one-shot HSE06 on r2SCAN+rVV10 orbitals and geometries run on a free-standing (010) film of 7 cation layers cut from polar orthorhombic (Pca21) Hf0.5Zr0.5O2, polar axis c, Hf and Zr in alternate planes, bare (remark: not checked against measurements; the k-mesh can miss a band edge) finished: electron affinity (from the bulk band edge, face with the higher vacuum level) = 2.74 eV, electron affinity (from the bulk band edge, face with the lower vacuum level) = 2.66 eV
one-shot HSE06 on r2SCAN+rVV10 orbitals and geometries run on a free-standing (011) film of 8 cation layers cut from monoclinic (P21/c) ZrO2, with 1 × (O replaced by NH) on each face per 38 Å² cell (remark: not checked against measurements; sensitive to the arrangement of H; the k-mesh can miss a band edge) finished: electron affinity (from the bulk band edge, mean of both faces) = 1.75 eV
r2SCAN+rVV10 run on freestanding (111)-oriented HfO₂ thin film 5 cation layers thick, cut from the ferroelectric orthorhombic Pca2_1 phase, polar axis ∥ c, uncapped, with in-plane lattice relaxation, areas quoted as cut (remark: not checked against measurements; the k-mesh can miss a band edge) finished: electron affinity (from the bulk band edge, polarization's positive face) = 1.20 eV, electron affinity (from the bulk band edge, polarization's negative face) = 3.60 eV
r2SCAN+rVV10 run on free-standing SnO₂(100) thin film (rutile, P42/mnm, 4 cation layers), pristine surface (remark: not checked against measurements; the k-mesh can miss a band edge) finished: electron affinity (from the bulk band edge, mean of both faces) = 6.55 eV
r2SCAN+rVV10 run on 4-cation-layer free-standing (10-10) slab of hexagonal wurtzite GaN (P63mc), pristine surface (remark: not checked against measurements; the k-mesh can miss a band edge) finished: electron affinity (from the bulk band edge, mean of both faces) = 3.81 eV
r2SCAN+rVV10 run on a free-standing (0001) film of 8 cation layers cut from α (corundum, R-3c) Al2O3, indexed on a 4.8 × 4.8 × 13.0 Å cell, at -2% biaxial strain, bare (remark: not checked against measurements; the k-mesh can miss a band edge) finished: electron affinity (from the bulk band edge, mean of both faces) = -1.30 eV
one-shot HSE06 on r2SCAN+rVV10 orbitals and geometries run on freestanding (001)-oriented brookite (Pbca) TiO₂ film 6 cation layers thick, indexing cell 9.2 Å × 5.4 Å × 5.1 Å, NH₃ uptake of 1 per 50 Å² per side (remark: not checked against measurements; sensitive to the arrangement of H; one-shot gaps come out too wide in this compound; the k-mesh can miss a band edge) finished: electron affinity (mean of both faces) = 2.83 eV, calculated band gap (counting any surface states) = 4.13 eV
r2SCAN+rVV10 run on a free-standing (110) film of 4 cation layers cut from rutile (P42/mnm) GeO2, at +2% biaxial strain, bare (remark: not checked against measurements; the k-mesh can miss a band edge) finished: electron affinity (from the bulk band edge, mean of both faces) = 6.40 eV